DFT results

Within rev-vdW-DF2, H2* on N(CH3)2-precovered Mo(110), 2.7 N(CH3)2 nm⁻² (A = 1.12 nm²) (remark: an adsorbed state may be short-lived) is found to have a closest H(ads)–Mo(surf) contact of 1.88 Å and a hydrogen–hydrogen bond length in the adsorbate of 0.90 Å.